Calculated properties

amorphous Al2O3 with 7.2 OH per nm², O atom (in H2O; bonded to 2 H, and to Al of the surface; donating 2 H bonds to O) of reacted OH (turned into H2O (with H from the slab, on Al)), coverage 0.90 per nm² by r²SCAN+rVV10 (remark: one small patch, and a learned potential made the glass; the surface is metastable, as it has a lower form; other products may be lower) -> shortest O–H bond length 0.97 Å, longest O–H bond 0.99 Å, O–Al(surf) bond length 2.12 Å, d_min(H···O) as H-bond donor 1.71 Å, height relative to the topmost heavy atom of the surface before adsorption -1.6 Å